compound & space group & system & theory & result \\
\hline
AlLiPCl & P6$_3$mc, No. 186 & - & DFT-PBEsol & lattice parameter a 4.122 Å; c lattice constant 12.23 Å; crystallographic density D$_x$ 1.852 g/cc; mean nearest-neighbour distance 2.332 Å \\
ZnIn2O4 & Pnma & at 6 GPa & HSE06@PBE & calculated band gap 2.3 eV \\
CdPbS$_2$ & R3m, No. 160 & at 4 gigapascals & DFT-PBE & (V − V$_0$)/V$_0$ -8.422 % \\
MoTa$_2$ & P-3m1, No. 164 & - & DFT-PBEsol & density of electronic states g(E) within roughly 0.2 eV on either side of the Fermi level 0.941 states/eV per atom; mean carrier speed at the Fermi energy 4.599 10⁵ m/s \\